DFT results

rutile O$_{2}$Sn, Bi$_{\mathrm{Sn}}$ defect, charge -1, atom: Sn with 6 O at 2.01 to 2.09 Å, 3.3 Å from the defect; r²SCAN ΔSCF (remark: such values missed their lab check, which had only other elements); Sn 3d core-level binding energy shift from the defect-free crystal: -0.57 eV; initial-state contribution to the Sn 3d core-level shift relative to the perfect crystal: -0.54 eV; final-state contribution to the Sn 3d core-level shift relative to the perfect crystal: -0.03 eV